Calculated properties

Within r²SCAN, ordered Rb<sub>0.5</sub>Na<sub>0.5</sub>TlBr<sub>0.5</sub>Cl<sub>1.5</sub> in Pm, #6 is found to have a static dielectric constant κ of 11.0.